| compound | case | method | remark | ¹⁷O isotropic hfcc [MHz] | ¹⁷O hyperfine tensor eigenvalue closest to zero [MHz] | ¹⁷O HFC tensor principal value of intermediate magnitude [MHz] | principal value of A(¹⁷O) with the largest magnitude [MHz] |
|---|---|---|---|---|---|---|---|
| InGaZnO4 in a low-density amorphous state at 5.24 g/cm³ | O atom (neighbours Zn at 1.95 Å (which has 4 O), Zn at 1.95 Å (4 O), In at 2.16 Å (5 O), In at 2.29 Å (4 O); 4.57 Å from the defect) at an O vacancy holding one H (charge 0; as H on metal; the missing O was bonded to 1 In, 1 Ga and 1 Zn; nearest metals Zn at 1.9 Å, In at 2.3 Å, Ga at 3.2 Å, In at 3.7 Å and In at 3.8 Å) | HSE06 on r²SCAN geometries | not checked against measurements; a learned potential made the glass; it may ionize in a larger cell; this form is never the stable one in HSE06 | -122 | -119 | -122 | -125 |
| a-InGaZnO (In:Ga:Zn = 1:1:2) | O atom (neighbours Ga at 1.84 Å (which has 4 O), Zn at 1.86 Å (3 O), Zn at 1.95 Å (4 O); 3.68 Å from the defect) at an O vacancy holding one H (charge 0; as H on metal; the missing O was bonded to 1 In, 1 Ga and 2 Zn; nearest metals Ga at 1.8 Å, Zn at 2.3 Å, In at 2.5 Å, Zn at 2.5 Å and Ga at 3.4 Å) | r2SCAN meta-GGA | not checked against measurements; a learned potential made the glass; this form is never the stable one in HSE06 | -39.6 | -25.0 | -25.2 | -68.6 |